First-principles data

| Crystal | Space group | Method | Result |
|---|---|---|---|
| monoclinic Pb<sub>3</sub>(IO<sub>3</sub>)<sub>2</sub>Cl<sub>4</sub> | C2/c, #15 | r2SCAN | stiffness matrix element C<sub>44</sub> 13.6 GPa; stiffness matrix element C<sub>55</sub> 13.1 GPa; stiffness matrix element C<sub>66</sub> 9.8 GPa; stiffness matrix element C<sub>15</sub> 4.6 GPa; stiffness matrix element C<sub>25</sub> -2.3 GPa; stiffness matrix element C<sub>35</sub> -0.8 GPa |
| tetragonal V<sub>5</sub>As<sub>4</sub> | I4/m, #87 | r2SCAN | stiffness matrix element C<sub>16</sub> 2.5 GPa |
| cubic Ho<sub>4</sub>Rh<sub>7</sub>Ge<sub>6</sub> | Im-3m, #229 | r2SCAN | stiffness matrix element C<sub>11</sub> 248 GPa; stiffness matrix element C<sub>12</sub> 100 GPa; stiffness matrix element C<sub>44</sub> 95.8 GPa |
| cubic Cs<sub>4</sub>PbU<sub>3</sub>S<sub>12</sub> | Im-3m, #229 | r²SCAN+rVV10 | stiffness matrix element C<sub>11</sub> 122 GPa; stiffness matrix element C<sub>12</sub> 18.1 GPa; stiffness matrix element C<sub>44</sub> 19.1 GPa |
| orthorhombic BaHo<sub>2</sub>S<sub>4</sub> | Pnma, #62 | r²SCAN+rVV10 | stiffness matrix element C<sub>11</sub> 105 GPa; stiffness matrix element C<sub>12</sub> 38.6 GPa; stiffness matrix element C<sub>13</sub> 42.3 GPa; stiffness matrix element C<sub>22</sub> 129 GPa; stiffness matrix element C<sub>23</sub> 51.9 GPa; stiffness matrix element C<sub>33</sub> 120 GPa |
| RbK₃Na₂As₂ | P3m1 | r²SCAN+rVV10 | stiffness matrix element C<sub>11</sub> 37.3 GPa; stiffness matrix element C<sub>12</sub> 11.4 GPa; stiffness matrix element C<sub>13</sub> 8.9 GPa; stiffness matrix element C<sub>33</sub> 29.8 GPa; stiffness matrix element C<sub>44</sub> 9.6 GPa; stiffness matrix element C<sub>14</sub> 0.2 GPa |
| orthorhombic LaMn<sub>2</sub>SiN | Cmcm, #63 | r2SCAN | stiffness matrix element C<sub>44</sub> 79.5 GPa; stiffness matrix element C<sub>55</sub> 81.8 GPa; stiffness matrix element C<sub>66</sub> 74.5 GPa |
| orthorhombic Ba<sub>4</sub>Ag<sub>3</sub>Zn | Pmm2, #25 | r2SCAN | stiffness matrix element C<sub>44</sub> 11.3 GPa; stiffness matrix element C<sub>55</sub> 11.1 GPa; stiffness matrix element C<sub>66</sub> 9.9 GPa |
| monoclinic Sr<sub>2</sub>PtInO<sub>6</sub> | P2<sub>1</sub>/c, #14 | r2SCAN | stiffness matrix element C<sub>11</sub> 221 GPa; stiffness matrix element C<sub>12</sub> 134 GPa; stiffness matrix element C<sub>13</sub> 122 GPa; stiffness matrix element C<sub>22</sub> 210 GPa; stiffness matrix element C<sub>23</sub> 106 GPa; stiffness matrix element C<sub>33</sub> 247 GPa |
| triclinic AgRh<sub>2</sub>F<sub>12</sub> | P-1, #2 | r²SCAN+rVV10 | stiffness matrix element C<sub>11</sub> 36.5 GPa; stiffness matrix element C<sub>12</sub> 12.0 GPa; stiffness matrix element C<sub>13</sub> 18.3 GPa; stiffness matrix element C<sub>22</sub> 40.4 GPa; stiffness matrix element C<sub>23</sub> 20.5 GPa; stiffness matrix element C<sub>33</sub> 43.4 GPa |
| monoclinic Ag<sub>2</sub>(SO<sub>4</sub>)F | C2, #5 | r²SCAN+rVV10 | stiffness matrix element C<sub>44</sub> 17.0 GPa; stiffness matrix element C<sub>55</sub> 42.7 GPa; stiffness matrix element C<sub>66</sub> 19.3 GPa; stiffness matrix element C<sub>15</sub> -35.1 GPa; stiffness matrix element C<sub>25</sub> -6.4 GPa; stiffness matrix element C<sub>35</sub> -21.2 GPa |
| orthorhombic S<sub>2</sub>Cl<sub>2</sub> | Fdd2, #43 | r²SCAN+rVV10 | stiffness matrix element C<sub>11</sub> 17.9 GPa; stiffness matrix element C<sub>12</sub> 5.0 GPa; stiffness matrix element C<sub>13</sub> 6.6 GPa; stiffness matrix element C<sub>22</sub> 16.0 GPa; stiffness matrix element C<sub>23</sub> 9.1 GPa; stiffness matrix element C<sub>33</sub> 13.7 GPa |
| WO(AsO4) | C2/c | r²SCAN+U | stiffness matrix element C<sub>44</sub> 43.8 GPa; stiffness matrix element C<sub>55</sub> 126 GPa; stiffness matrix element C<sub>66</sub> 35.2 GPa; stiffness matrix element C<sub>15</sub> 48.6 GPa; stiffness matrix element C<sub>25</sub> 2.7 GPa; stiffness matrix element C<sub>35</sub> -67.1 GPa |
| monoclinic La<sub>5</sub>YS<sub>6</sub> | C2/m, #12 | r2SCAN | stiffness matrix element C<sub>46</sub> 30.5 GPa |
| tetragonal MgTiZn | P4/nmm, #129 | r2SCAN | stiffness matrix element C<sub>11</sub> 87.9 GPa; stiffness matrix element C<sub>12</sub> 53.7 GPa; stiffness matrix element C<sub>13</sub> 45.2 GPa; stiffness matrix element C<sub>33</sub> 107 GPa; stiffness matrix element C<sub>44</sub> 63.0 GPa; stiffness matrix element C<sub>66</sub> 66.5 GPa |
| tetragonal Hf<sub>2</sub>CrPt | P4/mmm, #123 | r2SCAN | stiffness matrix element C<sub>11</sub> 238 GPa; stiffness matrix element C<sub>12</sub> 138 GPa; stiffness matrix element C<sub>13</sub> 113 GPa; stiffness matrix element C<sub>33</sub> 265 GPa; stiffness matrix element C<sub>44</sub> 71.7 GPa; stiffness matrix element C<sub>66</sub> 68.6 GPa |
| triclinic CaZnFe(AsO<sub>4</sub>)<sub>2</sub>(O<sub>2</sub>) | P-1, #2 | r²SCAN+U | stiffness matrix element C<sub>44</sub> 45.0 GPa; stiffness matrix element C<sub>55</sub> 42.2 GPa; stiffness matrix element C<sub>66</sub> 41.6 GPa; stiffness matrix element C<sub>14</sub> -14.1 GPa; stiffness matrix element C<sub>15</sub> -14.5 GPa; stiffness matrix element C<sub>16</sub> 7.4 GPa |
| VNiRuGe | I-4m2 | r2SCAN | stiffness matrix element C<sub>11</sub> 286 GPa; stiffness matrix element C<sub>12</sub> 208 GPa; stiffness matrix element C<sub>13</sub> 194 GPa; stiffness matrix element C<sub>33</sub> 319 GPa; stiffness matrix element C<sub>44</sub> 66.6 GPa; stiffness matrix element C<sub>66</sub> 137 GPa |
| Ca4Ga3Sn | Pmm2 | r2SCAN | stiffness matrix element C<sub>11</sub> 102 GPa; stiffness matrix element C<sub>12</sub> 19.9 GPa; stiffness matrix element C<sub>13</sub> 18.2 GPa; stiffness matrix element C<sub>22</sub> 62.5 GPa; stiffness matrix element C<sub>23</sub> 29.1 GPa; stiffness matrix element C<sub>33</sub> 76.8 GPa |
| orthorhombic Hf<sub>2</sub>ZrIrAu<sub>2</sub>Al<sub>3</sub> | Amm2, #38 | r2SCAN | stiffness matrix element C<sub>11</sub> 240 GPa; stiffness matrix element C<sub>12</sub> 124 GPa; stiffness matrix element C<sub>13</sub> 128 GPa; stiffness matrix element C<sub>22</sub> 242 GPa; stiffness matrix element C<sub>23</sub> 103 GPa; stiffness matrix element C<sub>33</sub> 242 GPa |
| monoclinic RbCrUO<sub>6</sub> | P2<sub>1</sub>/c, #14 | r²SCAN+U | stiffness matrix element C<sub>46</sub> -5.4 GPa |
| tetragonal CeNi<sub>2</sub>B<sub>2</sub>C | I4/mmm, #139 | r2SCAN | stiffness matrix element C<sub>11</sub> 266 GPa; stiffness matrix element C<sub>12</sub> 111 GPa; stiffness matrix element C<sub>13</sub> 160 GPa; stiffness matrix element C<sub>33</sub> 239 GPa; stiffness matrix element C<sub>44</sub> 68.0 GPa; stiffness matrix element C<sub>66</sub> 117 GPa |
| tetragonal HfIrPdZn | I-4m2, #119 | r2SCAN | stiffness matrix element C<sub>11</sub> 250 GPa; stiffness matrix element C<sub>12</sub> 160 GPa; stiffness matrix element C<sub>13</sub> 172 GPa; stiffness matrix element C<sub>33</sub> 274 GPa; stiffness matrix element C<sub>44</sub> 97.2 GPa; stiffness matrix element C<sub>66</sub> 117 GPa |
| orthorhombic CuAu<sub>5</sub> | Cmmm, #65 | r2SCAN | stiffness matrix element C<sub>11</sub> 169 GPa; stiffness matrix element C<sub>12</sub> 137 GPa; stiffness matrix element C<sub>13</sub> 157 GPa; stiffness matrix element C<sub>22</sub> 173 GPa; stiffness matrix element C<sub>23</sub> 143 GPa; stiffness matrix element C<sub>33</sub> 172 GPa |